First-principles data

## Zr₂CoNi (space group P2₁/m), (010) facet, 8.0-Å-thick slab
HISS results
computed bandgap: 0.00 eV

## In5PAs3Sb (space group Imm2), (010) surface, 8.7 Å film
HSE results
computed smallest direct gap: 1.257 eV

## ZrTa₈Nb₂, (001) slab, approximately 7 Å thick, indexed in the ordered unit cell, with W on the outermost Ta sites
GGA-PBEsol results
avg. NN distance rNN: 2.675 angstrom
thickness t measured between outermost atomic centres: 5.879 angstrom
first-neighbor distance from a substitutional site to the film's host atoms: 2.610 angstrom

## L12 Pt₃In, Bi atom occupying an In lattice site, 1 of 8 replaced
optB88-vdW results
density of electronic states g(E) within roughly 0.4 eV on either side of the Fermi level: 0.648 states/eV per atom

## TiVC (space group I4̄m2), (100) facet, 4.1-Å-thick slab
HSE results
ionization energy: 3.59 eV

## Al₂BP₃ (space group Imm2), (100) facet, 9.0-Å-thick slab
LDA results
ionization energy: 5.69 eV

## Ba₂ThCu₂Se₅ (space group C2/m), (010) facet, 6.3-Å-thick slab
HSE results
ionization energy: 4.33 eV

## PbSn₂Te₃ (space group Immm)
HSEsol+SOC results
remark: doubtful: the gap is so narrow that the bands may be crossed or inverted
computed smallest direct gap: 0.047 eV

## W5Mo4 (space group C2/m), (100) surface, 4.7 Å film
HSE results
computed bandgap: 0.00 eV

## Pt₄SSe₇ (space group P3m1), I atom occupying a Se lattice site (site 1 of 7), 1 of 21 replaced
r2SCAN+D3(BJ) results
lattice parameter along the a axis: 3.717 angstrom
average bond length at the dopant site (3 nearest neighbors): 2.742 angstrom
ΔV_atom/V_atom: 1.485 %

## Nb₆RhAu (space group Pm3̄), neutral Rh-on-Au antisite defect, simulation box of 32 atoms
HISS results
density of electronic states g(E) within roughly 0.4 eV on either side of the Fermi level: 0.722 states/eV per atom

## BaCa₆Mg₂ (space group P4/mmm), neutral vacancy on the Ca sublattice (site 3 of 3), 36-atom cell, μi = μi(pure element)
HSE results
remark: doubtful: it includes the strain energy of another functional's geometry
E_f: 1.03 eV

## Ca₂NH (space group R3̄m), (112̄0) facet, 14.1-Å-thick slab
GGA-PBEsol results
γ_surf: 1.23 J m⁻²

## InSbSe (space group Cm)
PET-OMat-S+D3(BJ) (machine-learned potential) results
remark: without LO-TO splitting
highest Γ-point phonon frequency: 208 cm-1

## β-ThSi₂, (112̄0) facet, 12.3-Å-thick slab
r²SCAN results
density of electronic states g(E) within roughly 0.2 eV on either side of the Fermi level: 0.556 states/eV per atom

## VW₃Cr₄ (space group P4/mmm), (110) facet, 4.2-Å-thick slab
GGA-PBEsol results
density of electronic states g(E) within roughly 0.2 eV on either side of the Fermi level: 1.361 states/eV per atom

## NaCrF₆ (space group Fm3̄m), (001) facet, 4.1-Å-thick slab
LDA results
remark: doubtful: it includes the strain energy of another functional's geometry
γ_surf: 0.14 J m⁻²

## VMoNi₈ (space group P4/m)
GGA-PBEsol results
E_f: -0.15 eV per atom

## Zr2Ge (space group I4/mmm), (100) surface, 7.8 Å film
r²SCAN results
density of electronic states g(E) within roughly 0.2 eV on either side of the Fermi level: 1.141 states/eV per atom

## Sc₅In₃N₈ (space group Cmmm), neutral F interstitial defect, simulation box of 32 atoms
SOGGA results
computed largest spacing between adjacent energy levels near the Fermi level: 1.275 eV
computed occupied-unoccupied gap: 0.000 eV

## GaAl₄BN₆ (space group P3), neutral vacancy on the Ga sublattice, simulation box of 72 atoms
rMGGAC results
net spin magnetic moment per cell: 3 μB
max. atomic spin moment ms: 0.559 μB

## PdAuAg₄ (space group C2/m), (100) facet, 4.3-Å-thick slab
r²SCAN results
γ_surf: 1.11 J m⁻²

## MgPt₈ (space group I4/mmm), Cu atom occupying a Pt lattice site (next to 1 Mg and 11 Pt), 1 of 24 replaced
HSE results
remark: doubtful: it includes the strain energy of another functional's geometry
substitution energy: -0.06 eV

## In₂PSb (space group P3m1)
AM05 results
density of electronic states g(E) within roughly 0.4 eV on either side of the Fermi level: 0.075 states/eV per atom